Simulation summary

- Ti$_4$V$_4$Mn$_4$Fe$_3$Co in I4mm: SevenNet-0 (machine-learned potential) volume 12.3 Å³/atom